DFT results

Re2Co4TlGa (R-3m) was studied in PET-OMat-S (machine-learned potential) (remark: not the ground state), where its G_Hill equals 47.74 GPa, its VRH-averaged elastic modulus E equals 131.1 GPa, its single-crystal elastic constant C11 equals 313.6 GPa, its single-crystal elastic constant C12 equals 154.1 GPa, its single-crystal elastic constant C13 equals 123.9 GPa and its single-crystal elastic constant C33 equals 188.0 GPa.